Simulation summary

solid Al(C8H19N2)Cl2 (C8H19N2 has SMILES CN(C)CC[N-]C(C)(C)C), molecular crystal, space group P21, 2 formula units per primitive cell
functional: r2SCAN-D4//rev-vdW-DF2
remark: the same calculation in rev-vdW-DF2 missed its lab check on differences between like compounds
energy of sublimation in the static-lattice approximation: 102.5 kJ/mol
approximate solid-to-gas enthalpy change at 298 K (static energy change − 2RT): 97.6 kJ/mol
DFT-D4 dispersion term in the electronic sublimation energy: 53.8 kJ/mol

InGaZnO₄ quenched into the amorphous state at 3 K ps⁻¹, Ga atom (bonded to 4 O at 1.82 to 1.93 Å), defect-free, quenched sample 4
functional: r²SCAN
remark: such values missed their lab check; a learned potential made the glass; the sign means little, as η is near 1
⁷¹Ga quadrupole coupling constant (C_Q): 11.3 MHz
EFG tensor asymmetry: 0.97

gas-phase EI fragmentation pathway InOBr + e⁻ → InO + Br⁺ + 2e⁻
functional: CCSD(T)//ωB97X-D3(BJ)
remark: not checked against measurements
thermochemical threshold Eth(0 K): 14.49 eV

amorphous In-Ga-Zn oxide (In:Ga:Zn = 4:2:3), Zn atom (bonded to 4 O at 1.86 to 2.13 Å), defect-free, quenched sample 3
functional: r2SCAN with semicore states
remark: such values missed their lab check; a learned potential made the glass
⁶⁷Zn quadrupolar coupling constant C_Q: 26.7 MHz

Si-rich hydrogenated amorphous silicon nitride (a-SiN:H, 13 at.% H, Si₅₂N₅₆H₁₆ supercell), reaction Si-N + H2 → Si-H + H-N of one molecule with one Si-N bond, at one 1.79 Å bond picked as typical, with the attacked Si bonded to 1 H, 2 N and 1 Si, and the leaving N to 3 Si at angles of 108° and 115° to the bond, before the molecule comes
functional: r2SCAN+rVV10
remark: the glass is a bond-switching model
atoms-in-molecules (AIM) charge on the Si undergoing attack: 2.06 e
QTAIM charge of the leaving N atom: -2.29 e

Rh_i in amorphous SiO₂, charge 0, mean over cells' lowest sites
functional: DD-PBE0 on r2SCAN geometries
remark: not checked against measurements; a learned potential made the glass
insertion energy relative to an isolated Rh atom: -0.55 eV

KNb₄O₅F (P4/mmm), r2SCAN structure
functional: LAK
ballistic conductance per unit area across the (001) plane: 0.0653 ×10¹⁵ S/m²
ballistic conductance per unit area across the (100) plane: 0.253 ×10¹⁵ S/m²
ballistic conductance per unit area across the (110) plane: 0.222 ×10¹⁵ S/m²
ballistic conductance per unit area across the (101) plane: 0.227 ×10¹⁵ S/m²
ballistic conductance per unit area across the (111) plane: 0.212 ×10¹⁵ S/m²

coherent, periodic (111) multilayer of perovskite-phase SrTiO₃ and CaTiO₃, 1 and 3 cation planes in turn, stress-free, space group P21, pseudocubic axes a ≤ b ≤ c, single domain at 0 K and fixed strain
functional: LDA
remark: the same calculation in r2SCAN+rVV10 missed its lab check; functionals disagree on how polar it is; the cell is polar, so this may be a frozen ferroelectric's response; omits the quantum motion that keeps real SrTiO3 non-polar
average static dielectric constant: 198
zero-frequency relative permittivity along the layer normal: 206
static dielectric constant ε0 in the a direction: 193
static permittivity εb: 201
static εr along c: 201